Computed values

clean Co(0001), reaction NMe2* → NMe* + CH3* (ligand's decomposition on a metal; following HNMe2 → NMe2* + H), surface cell area 0.84 nm²; r2SCAN+rVV10; transition-state interatomic distance of the N–C bond broken in the reaction: 1.98 Å; lower bound on ν‡ (imaginary mode, absolute value): 596 cm-1